First-principles data

According to DD-r2SCAN, Hg substituting for Si in β-silicon nitride (P6_3/m) (spin magnetic moments of 1 and 0 μB in charge states -3 and -4, respectively) (remark: it has rearranged away from the named sites; one charge is never the lowest (negative U); an unsure charge correction; such values missed their lab check) has a vertical emission energy if radiative (electron capture at charge -3) of 0.40 eV, a vertical photoionization energy (electron release from charge -4) of 2.45 eV, a vertical emission energy if radiative (hole capture at charge -4) of 4.51 eV and a vertical photoionization energy (hole release from charge -3) of 6.55 eV.

According to r2SCAN + SOC + Boltzmann transport with a constant mean free path, CaBe2Ge2-type SrPt2As2 (r2SCAN-relaxed structure) (remark: the same calculation in r2SCAN missed its lab check; so anisotropic that a polycrystal's value can lie far from the mean) has an ordinary weak-field Hall coefficient at 295 K (negative if electron-like) (field along a) of 3.50 ×10⁻¹⁰ m³/C, an ordinary weak-field Hall coefficient at 295 K (negative if electron-like) (field along c) of -3.02 ×10⁻¹⁰ m³/C and an ordinary weak-field Hall coefficient at 295 K (negative if electron-like) (averaged over directions) of 1.33 ×10⁻¹⁰ m³/C.

At the HISS level, H_i in a melt-quenched a-InGaZnO4 model, dT/dt = -3 K/ps during the quench (168-atom cell, configuration 6) (remark: a learned potential made the glass; not checked against measurements) shows a transition level below conduction band (+1/-1, between each charge's most stable site, counting only the hydride at -1) of -0.80 eV and a transition level below conduction band (+1/-1, between each charge's most stable site) of -0.52 eV.

At the HISS + one-dimensional multiphonon theory with HSE06 coupling level, a N-on-Ga antisite in GaN (gallium nitride) (N↑ − N↓ equivalent to 0 μB at q = +2 and 1 μB at q = +1, higher-lying local minimum at q = +1) (remark: a lower electronic state was found; other routes probably dominate; such values missed their lab check badly, and real capture can be far faster) shows a direct multiphonon capture cross-section at 300 K (electron capture at charge +2) of 5.7e-23 cm².

According to PBEsol, a Ni–vacancy defect pair (Ni_{Ta}–v_{Ta}) in body-centered cubic tantalum (at the global minimum of its migration energy profile) (remark: this method missed its lab check) has a lowest principal value of the elastic dipole (positive if it expands the crystal) of -20.0 eV, a middle principal value of the elastic dipole (positive if it expands the crystal) of -20.0 eV and a highest principal value of the elastic dipole (positive if it expands the crystal) of -19.1 eV.

According to ωB97X-D3(BJ), gaseous Ni(allyl)2⁺ (doublet, cation of: bis(allyl)nickel) has a Hirshfeld charge on the Ni atom of 0.32 e, a Hirshfeld charge on each allyl ligand of 0.34 e, a Hirshfeld spin population on the Ni atom of 0.82 and a Hirshfeld spin population on each allyl ligand of 0.09.

According to r2SCAN+rVV10, magnesium- and hafnium-codoped wurtzite AlN, with 8.33% and 8.33% of cation sites occupied, respectively ((0001) film, equibiaxial strain -1%, one SQS realization, cell contents Al40Mg4Hf4N48) (remark: not checked against measurements) has a lattice constant a of 3.139 Å and a lattice constant c of 5.036 Å.

According to r2SCAN+rVV10, the etch step *WOF + *F → WOF2(g) (the W is an adatom, and takes F from the terrace) on W(110) with a terrace F coverage of 8.0 nm⁻² (periodic surface cell, 1.13 nm² in area) (remark: not checked against measurements; a structure isn't fully relaxed; its electronic state is in doubt; other bonds change too; the open-shell product is less sure; the product is barely a minimum) has a desorption energy of the gaseous product of 4.01 eV.

According to PBEsol on HSE06 geometries, a vacancy of Hf in HfSiO4 (I41/amd) (charge -3, spin 1/2, about Cs symmetry, nucleus: Hf with 8 O at 1.96 to 2.36 Å, 2.35 Å from the atom with the most spin) (remark: this charge is never the stable one; the isotropic part lacks core polarization) has an isotropic ¹⁷⁷Hf hyperfine coupling a of -10.2 MHz and an axial ¹⁷⁷Hf hyperfine coupling b (A∥ = a + 2b) of -0.40 MHz.

According to HSE06, hydrogen interstitial close to the amorphous HfO2/amorphous Al2O3 interface (depth of 2.3 Å in amorphous HfO2 from interface 2, 1 O neighbor(s) in charge state +1, 2 Hf neighbor(s) in charge state -1) (remark: one site in one model; a metastable level; the H stays a proton, with its electrons on the stack's own atoms; this method missed its lab check; includes rebonding) has a vertical level above valence band of amorphous HfO2 (charge 0 to +1) of 3.51 eV, a relaxation energy after the vertical transition (charge 0 to +1) of 1.56 eV and a mass-weighted displacement ΔQ between the charge states (+1/0) of 9.7 amu^½ Å.

At the r2SCAN + SOC level, LuNiGa2 (Cmcm) (r2SCAN structure, axes a < c < b) shows a product ρλ of resistivity and mean free path (constant mean free path, along a) of 11.6 ×10⁻¹⁶ Ω m², a product ρλ of resistivity and mean free path (constant mean free path, along b) of 19.9 ×10⁻¹⁶ Ω m², a product ρλ of resistivity and mean free path (constant mean free path, along c) of 22.4 ×10⁻¹⁶ Ω m² and a product ρλ of resistivity and mean free path (constant mean free path, from the conductivity's mean over directions) of 16.6 ×10⁻¹⁶ Ω m².

At the HSE06 on r2SCAN+rVV10 geometries level, layered hexagonal (held flat) Al0.75Sc0.25N with In on 12.5% of the cation sites (stress-free, one quasi-random Al30Sc12In6N48 cell) (remark: this method missed its lab check) shows a theoretical band gap (counting any defect levels) of 3.20 eV.

At the ωB97M-V/SMD//B3LYP-D4 level, Si–O bond scission in Si(OH)2F-OSiH3, a molecular model of SiO2, via acidic hydrolysis with H3O⁺ in water (3 additional explicit H₂O, etchant at 1 mol L⁻¹, associative reaction path) (remark: this method missed its lab check; probably too high, as the hydronium must stay beside the bond) shows a Gibbs energy barrier at 25 °C (largest rise from the reactants or any minimum reached first) of 85.7 kJ/mol, a log10 of the Eyring rate per bond in s⁻¹ (25 °C, 1 mol/L of etchant) of -2.2 and a log10 of the second-order Eyring rate constant per bond in L mol⁻¹ s⁻¹ (25 °C, dilute limit) of -2.2.

According to LAK + defect scattering theory, the F interstitial in Ru (ruthenium) (P6_3/mmc) has a residual resistivity in the dilute limit (averaged over directions) of 7.98 μΩ cm per at.%.

At the r2SCAN+rVV10 level, the etch step *Al + *NH2 + HF(g) + HF(g) → *Al-F + HF(g) + NH3(g) (HF turning NH2 into NH3, with a second HF as the proton's relay) on AlN(10-10), with one NH2 on each top Al and one H on each top N (0.93 nm² cell) (remark: the saddle covers only a later part of the step; charges from the smooth valence density) shows a Bader charge of the reacting Al atom at the transition state of 2.42 e and a Bader charge of the reacting N atom at the transition state of -1.49 e.

At the harmonic transition-state theory on RPBE//rev-vdW-DF2 level, CCHCHCCCH2CC* + O* -> CCHCHCCCHCC* + OH* on Ir (211) shows a log10 of the forward rate constant in s⁻¹ (200 °C, per site at unit coverages) of -11.9, a log10 of the forward rate constant in s⁻¹ (300 °C, per site at unit coverages) of -7.7, a log10 of the forward rate constant in s⁻¹ (400 °C, per site at unit coverages) of -4.8 and a log10 of the backward rate constant in s⁻¹ (300 °C, per site at unit coverages) of -3.5.